Computed values

When the (110) facet of Hf4NbC2N3 (I4mm) (9.0 Å thick film) is calculated with optPBE-vdW (remark: doubtful: it includes the strain energy of another functional's geometry), the surface energy per unit area is 1.69 J/m². When the (11-20) facet of ScAuGa (P63/mmc) (8.8 Å thick film) is calculated with mBEEF (remark: doubtful: it includes the strain energy of another functional's geometry), the surface energy per unit area is 1.57 J/m². We ran DFT (LDA) on the (001) facet of Y2GeSb (Cmcm) (4.1 Å thick film) (remark: doubtful: it includes the strain energy of another functional's geometry) and found that its surface energy per unit area is 1.17 J/m². We ran PET-OMat-S (machine-learned potential) on the (100) facet of Nb8Ni (I4/mmm) (14.3 Å thick film) and found that its surface energy per unit area is 2.47 J/m². We ran DFT (r2SCAN) on the (010) facet of Sc2Se3 (P21/m) (9.5 Å thick film) and found that its surface energy per unit area is 0.76 J/m². When the (001) facet of α-NaVO3 (11.1 Å thick film) is calculated with r2SCAN+D3(BJ), the surface energy per unit area is 0.70 J/m². We ran DFT (r2SCAN) on the (0001) facet of Ti6Ta2Mo (P-3) (5.6 Å thick film) (remark: doubtful: it includes the strain energy of another functional's geometry) and found that its surface energy per unit area is 2.31 J/m². We ran hybrid DFT (HSE06) on the (110) facet of Sc2Hf2N3 (C2/m) (9.1 Å thick film) (remark: doubtful: it includes the strain energy of another functional's geometry) and found that its surface energy per unit area is 2.47 J/m². When the (10-10) facet of Hf3Ti3GeSi2 (P-62m) (6.0 Å thick film) is calculated with PET-MAD-S 1.6 (machine-learned potential), the surface energy per unit area is 2.43 J/m². When the (110) facet of HfZr4Zn (P4/mmm) (8.9 Å thick film) is calculated with BEEF-vdW (remark: doubtful: it includes the strain energy of another functional's geometry), the surface energy per unit area is 1.62 J/m². When the (101) facet of Sr2Cu (I4/mcm) (10.3 Å thick film) is calculated with hybrid DFT (HSE06) (remark: doubtful: it includes the strain energy of another functional's geometry), the surface energy per unit area is 0.37 J/m². We ran DFT-PBEsol on the (100) facet of LiCaBi (Pnma) (11.5 Å thick film) and found that its surface energy per unit area is 0.90 J/m².